We ran PBEsol on Pt3PdCo4 intermetallic [P4mm] (spin-restricted) and found that its DOS within ~0.2 eV of EF is 2.407 states/eV per atom.
When potassium lanthanum titanium oxide (KLaTi2O6) [Amm2] (relaxed from the Cm phase) is calculated with PBEsol, the calculated band gap is 1.83 eV.
When MgAuP [P63/mmc] (at 4 GPa) is calculated with r2SCAN, the relative volume change is -4.561 %.
When ScAl6BN8 [P3m1] is calculated with PBEsol, the θD from the mean sound velocity is 541.0 K.
We ran PBEsol on HgScAlSe2Te2 [C2] (remark: doubtful) and found that its effective mass of electrons is 0.21 m_0.
When RaAgSF [P4/nmm] (ε = +3% along [001], all other strain components zero) is calculated with HSEsol, the calculated direct band gap is 2.043 eV.
We ran PET-OMat-S (machine-learned potential) on sodium gallium bromide (Na4GaBr5) [C2/m] and found that its formation energy is -1.48 eV per atom.
We ran r2SCAN on lithium lanthanum tantalum oxide (LiLa2TaO6) [P21/c] (under an applied pressure of 3 GPa) and found that its effective mass of electrons is 2.07 m_0.